DFT results

| Crystal | Symmetry | Functional | Remark | Bulk over shear modulus | Longitudinal sound speed [km/s] | Transverse sound speed [km/s] | Mean sound speed [km/s] | Debye temperature [K] | Minimum lattice thermal conductivity [W/(m K)] |
|---|---|---|---|---|---|---|---|---|---|
| HfAuN | Pmmn | r²SCAN | metallic, and in good metals electrons carry most of the heat | 3.11 | 3.88 | 1.84 | 2.07 | 245 | 0.66 |
| Bi₂Sr₂O₂Se₃ | C2/m | r²SCAN | - | 1.99 | 3.34 | 1.83 | 2.04 | 209 | 0.46 |
| Pt₇SrBa₂B₂ | R3̄m | r²SCAN | metallic, and in good metals electrons carry most of the heat | 2.41 | 3.85 | 1.99 | 2.23 | 253 | 0.63 |
| Zr₃S | I4̄ | r²SCAN | metallic, and in good metals electrons carry most of the heat | 2.10 | 5.51 | 2.97 | 3.32 | 367 | 0.88 |
| MgPtSe2 | Immm | r²SCAN+rVV10 | - | 1.46 | 3.15 | 1.88 | 2.08 | 219 | 0.48 |
| RuNiF₆ | R3̄ | r²SCAN+U | - | 1.32 | 4.21 | 2.59 | 2.86 | 370 | 0.99 |
| PdAu4Zn3 | I4/mmm | r²SCAN | metallic, and in good metals electrons carry most of the heat | 4.49 | 3.62 | 1.50 | 1.70 | 202 | 0.59 |
| NbSnTe₂ | P6̄m2 | r²SCAN+rVV10 | metallic, and in good metals electrons carry most of the heat | 2.78 | 3.37 | 1.66 | 1.87 | 183 | 0.40 |